Crystal; Space group; System; Method; Remark; Total magnetic moment per cell [μ_B]; Highest spin magnetic moment among all atomic sites [μ_B]
Ba2Lu2O5; P4/mmm; zirconium substitutional on lutetium (ZrLu), 1 in 8; DFT (PBEsol); doubtful; 0.184; 0.007
Ga3Al3P4As2; Cm; neutral vacant aluminum site (VAl) (next to 4 P), 36-atom cell; r2SCAN+D3(BJ)-ATM; doubtful: the moment doesn't fit the electron count, so bands are partly filled on this k-mesh; 1.222; 0.371
wurtz-stannite Ag2CdGeS4; -; bismuth substitutional on cadmium (BiCd), 1 in 4; r2SCAN meta-GGA; -; 1; 0.306
HgZn3Se2Te2; P3m1; bismuth substitutional on selenium (BiSe) (next to 4 Zn), 1 in 8; r2SCAN meta-GGA; doubtful: the moment doesn't fit the electron count, so bands are partly filled on this k-mesh; 0.555; 0.085
RbFeGaF6; P312; neutral interstitial oxygen atom (O_i), 27-atom cell; r2SCAN meta-GGA; -; 14; 3.910
MoSSe; -; P substituting for S in a sheet, 1 in 12; r2SCAN meta-GGA; -; 1; 0.252
Li2AgBiCl6; R3; neutral lithium interstitial (Li_i), 30-atom cell; DFT-LDA; -; 1; 0.411
LiFeAs2O7; C2; silicon substitutional on arsenic (SiAs), 1 in 6; mBEEF; -; 14; 4.127